Q: What does r2SCAN meta-GGA give for cubic Ba2AgSb (Fm-3m) (fixed Ca2AgSb cell)?
A: The ⟨d_NN⟩ is 3.264 Å and the ⟨d_NN⟩ (Ba site, 8-fold coordination) is 3.264 Å.

Q: What does r2SCAN meta-GGA give for cubic ordered Ba0.5Sr0.5Si2 (F-43m) (fixed BaSrAl4 cell)?
A: The ⟨d_NN⟩ is 2.795 Å and the ⟨d_NN⟩ (Si site, 6-fold coordination) is 2.942 Å.

Q: What does r2SCAN meta-GGA give for monoclinic In6P4SbAs (Cm) ((010) plane strained biaxially by +3%, remaining dimensions unchanged)?
A: The ⟨d_NN⟩ is 2.637 Å, the shortest Sb–neighbor distance in the first coordination shell is 2.780 Å and the longest center-to-vertex distance in the Sb coordination polyhedron is 2.839 Å.

Task: estimate the r2SCAN meta-GGA result for trigonal CaMg2P2O8 (P-3) (fixed SrMg2P2O8 cell).
Answer: ⟨d_NN⟩ 1.673 Å and ⟨d_NN⟩ (Ca site, 6-fold coordination) 2.498 Å